First-principles data

Calculations on Cu$_{7}$S$_{4}$ (space group P1, No. 1) (element: Cu, temperature: 500, vacancies: 0) with PET-MAD corrected by r2SCAN, by classical dynamics yield a log₁₀ Cu tracer diffusivity (or upper bound) in the defect-free crystal at 500 K from MD with a DFT-corrected potential of -5.57 cm²/s and an activation energy for Cu diffusion in the perfect crystal from MD with a DFT-corrected potential of 0.21 eV.